r²SCAN predicts that a neutral Ge vacancy defect (9-fold site) in orthorhombic Ta5Ge3 [Fmmm] (32-atom cell, Ta-rich) (remark: doubtful: it includes the strain energy of another functional's geometry) has a defect formation energy of 0.8 eV.

r²SCAN gives a neutral Si antisite on the Ge site (site 1 of 2) in orthorhombic ordered Ge0.75Si0.25O2 [Cmmm] (24-atom cell, from the pure elements) (remark: doubtful: it includes the strain energy of another functional's geometry) a defect formation energy of -2.7 eV.

GGA-PBEsol predicts that a neutral Ir vacancy defect in orthorhombic IrNiSi2 [Pmm2] (32-atom cell, from the pure elements) has a defect formation energy of 1.9 eV.

r²SCAN predicts that a neutral O vacancy (next to 1 Tc) in Ag2ReTcO8 [I-4] (24-atom cell, from the pure elements) has a defect formation energy of 3.5 eV.

r²SCAN predicts that a neutral O vacancy defect in cristobalite-like BPO4 (30-atom cell, from the pure elements) has a defect formation energy of 4.8 eV.

GGA-PBE gives a neutral Ge vacancy defect in phenacite-type Ge3N4 (28-atom cell, N-rich) a defect formation energy of 8.8 eV.

PET-OMat-S (machine-learned potential) predicts that a neutral Ga antisite on the Al site in tetragonal Cu2GaAlSe4 [I-4] (32-atom cell, from the pure elements) has a defect formation energy of 0.6 eV.

GGA-PBEsol gives a neutral S vacancy defect (site 2 of 2) in monoclinic Pb3Sn3S3Te2Se [Cm] (36-atom cell, from the pure elements) a defect formation energy of 2.0 eV.